Simulation summary

When Si_B-Si_B in hexagonal boron nitride (experimental lattice constants, q = 0) is calculated with r2SCAN (remark: such values missed their lab check, which had only other elements), the initial-state B 1s binding-energy shift from the perfect crystal (one atom 3.7 Å from the defect's centre, the higher in value of 2 sorts there) is 1.08 eV and the initial-state B 1s binding-energy shift from the perfect crystal (one atom 4.0 Å from the defect's centre) is 1.13 eV.